First-principles data

Formula	System	Method	Remark	Shift of the onset of the O K-edge absorption (relative to the same atom without the defect) [eV]	Shift of the centroid of the O K-edge absorption (relative to the same atom without the defect) [eV]
amorphous In-Ga oxide (In:Ga = 3:1)	O atom (of a hydroxyl; neighbours In at 2.16 Å (which has 5 O), In at 2.36 Å (7 O), In at 2.47 Å (6 O); H at 0.979 Å; 0.98 Å from the defect) at interstitial H (charge +1; as a hydroxyl; nearest metals In at 2.7 Å, In at 2.7 Å, In at 2.8 Å, In at 2.9 Å and In at 3.0 Å)	r²SCAN with a full core hole	such values missed their lab check; a learned potential made the glass; includes a lasting rearrangement of the glass	1.78	1.10